Computed values

gaseous AlHCl (name: chlorohydridoaluminium) was studied in B2GP-PLYP-D3(BJ)//ωB97X-D3(BJ), where its adiabatic ionization energy (AIE) equals 7.41 eV.
gaseous Ni(CO)3(NCMe) (name: (acetonitrile)tricarbonylnickel) was studied in ωB97M-V//ωB97X-D3(BJ) (remark: not checked against measurements; far from the other functionals; the double hybrid and the other functionals disagree), where its adiabatic ionization energy (AIE) equals 6.47 eV.